With MACE-MPA-0 (machine-learned potential), we obtain for TiN (P6̄m2) (remark: without LO-TO splitting) an ω_max(Γ) of 439 cm⁻¹.